Simulation summary

Al_S point defect in suspended monolayer 2H-WS₂
functional: rev-vdW-DF2
remark: a lower bound, as the guest's own compounds aren't counted; not checked against measurements
formation energy when neutral (W-rich, with Al from fcc Al): 2.83 eV
formation energy when neutral (S-rich, with Al from fcc Al): 4.08 eV

Ta on W's site beside O on Se's site in free-standing monolayer 2H-WSe2
functional: r2SCAN+rVV10
remark: a lower bound, as the guest's own compounds aren't counted; not checked against measurements
formation energy when neutral (W-rich, with Ta from bcc Ta and O from O2 gas): -3.59 eV
formation energy when neutral (Se-rich, with Ta from bcc Ta and O from O2 gas): -4.40 eV